Computed values

TiTa5Al2C4 [P3m1] (-0.8% uniaxial strain along [11-20]) was studied in LDA, where its average lateral strain equals 0.188 %.
Ni3Ru3ZrSc [P-4m2] (uniaxial strain ε = +1.6% along [110]) was studied in GGA-PBEsol, where its average lateral strain equals -0.510 %.
Within GGA-PBE, ilmenite-type ZnTiO3 [R-3] (+0.8% uniaxial strain along [11-20]) is found to have an average lateral strain of -0.271 %.
Within r²SCAN, ordered Sn0.25Si0.75 [P3m1] (uniaxial strain ε = +1.2% along [1-100]) is found to have an average lateral strain of -0.216 %.
Zr2TiHfO8 [P-42m] (uniaxial strain ε = -1.5% along [001]) was studied in GGA-PBE, where its average lateral strain equals 0.440 %.
Within r²SCAN, VTa5N6 [P-6] (uniaxial strain ε = +1% along [1-100]) is found to have an average lateral strain of -0.251 %.
Within GGA-PBE, Ru2LaKO6 [P4/mmm] (uniaxial strain ε = -2.4% along [001]) is found to have an average lateral strain of 0.946 %.
Within GGA-PBE, Bi2YO4Cl [P4/mmm] (uniaxial strain ε = +2.25% along [001]) is found to have an average lateral strain of -0.209 %.
ZnCdSeTe [P3m1] (uniaxial strain ε = +0.8% along [11-20]) was studied in GGA-PBEsol, where its average lateral strain equals -0.270 %.
Within r²SCAN, ordered Cd0.375Zn0.625S [P3m1] (uniaxial strain ε = +3% along [1-100]) is found to have an average lateral strain of -0.899 %.
Within GGA-PBEsol, Al3As2Sb [P3m1] (uniaxial strain ε = +1.5% along [0001]) is found to have an average lateral strain of -0.319 %.
Within r²SCAN, Hg6HfMg [P-6m2] (uniaxial strain ε = -1.5% along [0001]) is found to have an average lateral strain of 0.647 %.
Within GGA-PBEsol, ordered Mg0.375Cd0.625 [P3m1] (uniaxial strain ε = -3% along [1-100]) is found to have an average lateral strain of 1.211 %.
CoAgO2 [R-3m] (uniaxial strain ε = +1.5% along [0001]) was studied in GGA-PBEsol, where its average lateral strain equals -0.404 %.
Within GGA-PBEsol, alpha-Co [P6_3/mmc] (uniaxial strain ε = -1% along [0001]) is found to have an average lateral strain of 0.225 %.
Within rev-vdW-DF2, ScGe2SbTe5 [P3m1] (uniaxial strain ε = +2.4% along [11-20]) is found to have an average lateral strain of -0.650 %.